Simulation summary

When Y6SbAs2Te3 (C2/m) is calculated with r2SCAN+rVV10 (remark: metallic, and in good metals electrons carry most of the heat), the Pugh ratio (K/G) is 1.60, the speed of longitudinal sound waves is 4.66 km s⁻¹, the transverse sound velocity is 2.72 km s⁻¹, the mean sound velocity vm is 3.02 km s⁻¹, the Debye temperature θD is 297 K and the amorphous limit of the lattice thermal conductivity is 0.62 W m⁻¹ K⁻¹.
We ran DFT-r2SCAN on EuCuTeF (P4/nmm) and found that its effective mass of electrons is 0.43 m_0.